Computed values

[r2SCAN + T-matrix and Boltzmann transport] wurtzite aluminium nitride, H substituting for N, charge state -2, off-site H (interstitial–vacancy-like), free-carrier scattering neglected, defect concentration 1×10²⁰ cm⁻³, directionally averaged (remark: this method missed its lab check on dopants that give free carriers; the defect's scattering is probably a little low; its structure depends on the supercell's size): κph at T = 200 K = 225 W/(m K), κph at T = 400 K = 116 W/(m K), κph at T = 600 K = 82.2 W/(m K)
[RPBE on rescaled r2SCAN geometries] copper dialuminide (I4/mcm, No. 140), Ti_Al-C_i pair, θ phase structure, 96-site supercell, 4.03 Å apart, sharing no host neighbours, C beside 4 Al (remark: not checked against measurements; the interaction reaches far, so further shells and periodic images may matter): Eb (positive if bound) = -0.222 eV
[harmonic transition-state theory on rev-vdW-DF2] Al(N(CH3)2)Cl* decomposition to Al(N(CH3)2)* + Cl* on the aluminum-terminated (100) surface of RuAl (remark: this method missed its lab check on barriers): base-10 logarithm of the forward reaction rate constant in s⁻¹ at 200 °C = 8.1, base-10 logarithm of the forward reaction rate constant in s⁻¹ at 300 °C = 8.8, base-10 logarithm of the forward reaction rate constant in s⁻¹ at 400 °C = 9.4, log10 of the reverse rate constant in s⁻¹ at 300 °C, per site at unit coverages = 10.0
[r2SCAN + Landauer transport] Σ5 (210)[001] symmetric tilt grain boundary in fluorite CoSi2 (remark: this method missed its lab check on pure metals' clean boundaries; a lower structure may exist): RA product = 4.65 fΩ m², mean reflection coefficient for electrons = 78.8 %, Landauer conductance per unit area = 0.1693 ×10¹⁵ S/m²
[rev-vdW-DF2] MoSi2N4 (monolayer, freestanding) with Mo in place of one inner N atom: most stable charge state for EF at midgap = 0.00 e
[rev-vdW-DF2] adlayer of dmpd on Ru(0001), 1.59 nm² cell, dmpd: 2,4-dimethylpentadienyl (remark: lies above a mixture of thinner and denser layers in rev-vdW-DF2): work function Φ at 3.1 nm⁻² = 3.57 eV, mean Bader partial charge summed over each adsorbate, at 3.1 adsorbates per square nanometer = -0.59 e
[HSE06 on r2SCAN+rVV10 geometries] a free-standing (110) film of 6 cation layers cut from tetragonal (P42/nmc) ZrO2, indexed on a 3.6 × 3.6 × 5.2 Å cell, with 1 × (3 O replaced by 2 N) on each face per 26 Å² cell (remark: this method missed its lab check; it may have no barrier to the lower form; only metastable; the k-mesh can miss a band edge): ionisation energy from the bulk band edge (face with the higher vacuum level) = 9.02 eV, bulk-referenced IP of the surface with the lower vacuum energy = 7.18 eV
[LAK on r2SCAN geometries] amorphous oxide of In and Ga in the atomic ratio 3:1, In atom (bonded to 6 O at 2.09 to 2.40 Å), sample 1, generated by quenching, no defect introduced (remark: such values missed their lab check, which had only other elements; a learned potential made the glass): ¹¹⁵In quadrupolar coupling constant C_Q = 152 MHz
[PBE0-D3(BJ)] gaseous Ca(EtCp)2: shortest Ca-C distance, centre to ligand = 2.603 Å, largest Ca-C separation between central Ca and a ligand C = 2.618 Å, IAO net atomic charge on the central calcium atom = 1.88 e, Bader charge of the central Ca atom = 1.50 e
[r2SCAN+rVV10] Si0.5Ge0.5(100)(2×1) with one F per dimer atom, etch step (*Ge)(*Si)SiF2 + F(g) → (*Si)SiF3 + *Ge• (F• breaking the Si-Ge back bond, from the Si side; once the site has reacted with 1 F2), starting bonds around one Si of the site, in Å: r(Si–F) = 1.59 and 1.59, r(Si–Si) = 2.34, r(Si–Ge) = 2.38, lateral cell area 1.22 nm² (remark: not checked against measurements; its electronic state is in doubt; one random arrangement of the alloy): product energy with respect to the separated reactants = -4.13 eV
[B3LYP-D4/C-PCM with 12 explicit outer waters] [NbO(C5H7O2)(OH)2(H2O)] in aqueous solution, octahedral, singlet, ligand bound by 2 carbonyl O; ligand, in any protonation state: acetylacetonate: mean bond length from Nb to the ligand's carbonyl O = 2.112 Å, mean Nb–oxo bond distance = 1.740 Å, average Nb–OH bond length = 1.958 Å, Nb–water bond distance (avg.) = 2.350 Å, number of solute–outer water hydrogen bonds with the solute as donor = 3, nHB accepted from outer-shell waters = 4
[DFT-LDA] Ge-doped polar orthorhombic Hf0.5Zr0.5O2 (Pca2₁) with Ge on 6.25% of cation sites, (111) film biaxially strained by -2%, one Hf15Zr15Ge2O64 SQS, P reversal in 32 f.u., lowest path found, path unconstrained (remark: not checked against measurements; the path passes a structure below both polar states): polarization switching barrier = 2.3 meV per formula unit
[HSE06+rVV10 on r2SCAN+rVV10 geometries] single Hf atom adsorbed on a free-standing 1H-MoS2 monolayer containing one substitutional Nb at one Mo site (remark: the same calculation in r2SCAN+rVV10 missed its lab check; a lower state that displaces an atom of the sheet isn't counted): −ΔE_ads at the most stable site, relative to the free atom = 4.47 eV, relative energy of the deepest site (zero: adatom on pristine sheet) = -1.84 eV
[transition-state theory with Eckart tunneling on ωB97M-V//ωB97X-D3(BJ)] gas-phase silylation Ru(EtCp)2 + SiH4 → Ru(EtCp)(SiH3) + EtCpH, EtCpH: 1-ethylcyclopentadiene (remark: not checked against measurements; in ωB97M-V at 300 °C it's limited by the products' separation, so only an upper bound): log10 k_HPL at 100 °C (k in cm³/molecule/s) = -48.1, log10 k_HPL at 200 °C (k in cm³/molecule/s) = -39.1, log10 k_HPL at 300 °C (k in cm³/molecule/s) = -33.2, log10 k_HPL at 400 °C (k in cm³/molecule/s) = -29.1
[r2SCAN meta-GGA] doubly H-occupied O vacancy in low-density a-InGaZnO4, ρ = 4.75 g cm⁻³, EF at the CBM, chemical potentials referenced to ½O2 and ½H2 (remark: a learned potential made the glass; not checked against measurements): standard deviation of the site-dependent formation energy for the charge state q = +2 = 0.47 eV, standard deviation of the site-dependent formation energy for the charge state q = 0 = 0.48 eV
[transition-state theory on HSE06-D3(BJ)//r2SCAN+rVV10] H-capped silicon (100)-(2×1) surface, one H on each atom of the dimers, reaction [C4H9O3P]H* + Hf(NMe2)4 → [C4H9O3P]Hf(NMe2)3* + HNMe2 (Hf(NMe2)4 = tetrakis(dimethylamido)hafnium) at a full inhibitor layer of butylphosphonic acid (bound by BuPO3H2 + H* → PC4H10O3* + H2; 5.1 per nm²), 1.18 nm² periodic slab, gas held at 10 Pa (remark: not checked against measurements; from a constrained structure, not a true saddle; with estimated vibrations): Arrhenius activation energy of the surface reaction starting from the adsorbed state at 250 °C = 4.66 eV, log10 of the forward rate constant from the adsorbed state (s⁻¹) at 250 °C = -35.0, lg of the reactive collision probability at the surface at 250 °C = -47.7
[HISS] low quartz (silicon dioxide), interstitial Li, spin-polarized, total moment 1 μB at charge state 0 and 0 μB at charge state -1 (remark: one charge is never the lowest (negative U); such values missed their lab check): Franck–Condon relaxation energy in charge state 0 after a vertical transition from charge state -1 = 2.31 eV, Franck–Condon relaxation energy in charge state -1 after a vertical transition from charge state 0 = 2.79 eV
[scalar-relativistic r2SCAN] argon–vanadium neutral-atom pair in isolation, lowest electronic state found, interaction energy divided by the bare nuclear Coulomb repulsion (remark: not checked against measurements): screening function at an interatomic distance of 0.2 Å = 0.268, screening function at an interatomic distance of 0.25 Å = 0.214, screening function at an interatomic distance of 0.3 Å = 0.169, screening function at an interatomic distance of 0.35 Å = 0.134, screening function at an interatomic distance of 0.4 Å = 0.108, screening function at an interatomic distance of 0.45 Å = 0.0883
[CCSD(T)//ωB97X-D3(BJ)] gas-phase ion-pair formation e⁻ + AlHEt2 → AlHEt⁺ + C2H5⁻ + e⁻ (remark: not checked against measurements): thermodynamic threshold (T = 0 K) = 10.01 eV
[PBE0-D3(BJ)//ωB97X-D3(BJ)] gas-phase dissociation Zr(iPr)(OMe)3 → Zr(OMe)3 + iPr (remark: not checked against measurements): BDE(0 K) = 2.53 eV
[r2SCAN+rVV10 on rescaled rev-vdW-DF2 geometries] Ta in place of one Ir atom in the top plane of the Ir(100) surface (remark: the same calculation in rev-vdW-DF2 missed its lab check on pure metals; the real surface reconstructs, unlike this one): substitution energy E_sub (Ta on the Ir site, elemental solid reference states) = -1.75 eV, segregation energy E_seg with respect to the same type of site at a depth of 3.8 Å (negative if this site is favoured) = 0.29 eV
[HISS] 4H-carborundum, Rh substituting for Si, hexagonal Si site, spin moment 2 μB in charge state -1 and 3 μB in charge state -2: generalised configuration coordinate offset ΔQ between the -1 and -2 charge states = 0.64 amu^½ Å, largest shift in atomic position between the relaxed -1 and -2 charge states = 0.09 Å
[transition-state theory on r2SCAN+rVV10] BPSG dielectric containing three boron and two phosphorus atoms per 14 silicon atoms (represented by Si28B6P4O75), reaction P-O + HF → P-F + H-O of one molecule with one P-O bond, for one 1.56 Å bond taken as typical, with O (linking 1 P and 1 Si at 151°) displaced from the attacked P (4-fold coordinated by O) (remark: not checked against measurements; the glass is a bond-switching model; other bonds change too; the highest of 3 saddles; the H passes by way of another atom; a higher saddle may lie on the way; no tunnelling or back reaction): pre-exponential factor including the ZPE term at 25 °C (log10 of the value in s⁻¹) = 12.2, base-10 logarithm of the unimolecular rate constant in s⁻¹ for reaction of the pre-reactive complex at 400 °C = 1.5, lg r at 400 °C (reaction frequency r per bond in s⁻¹, gas uptake equilibrated at 1 bar) = -1.4, pre-exponential factor including the ZPE term at 400 °C (log10 of the value in s⁻¹) = 12.0, base-10 logarithm of the unimolecular rate constant in s⁻¹ for reaction of the pre-reactive complex at 900 °C = 5.8, lg r at 900 °C (reaction frequency r per bond in s⁻¹, gas uptake equilibrated at 1 bar) = 1.4
[r2SCAN meta-GGA] wurtzite ZnO with Li on 8.33% of the cation sites and Sc on 8.33% of the cation sites, stress-free, one quasi-random Zn40Li4Sc4O48 cell (remark: the same calculation in r2SCAN+rVV10 missed its lab check): ε∞ perpendicular to c = 4.05, electronic dielectric constant along [0001] = 4.11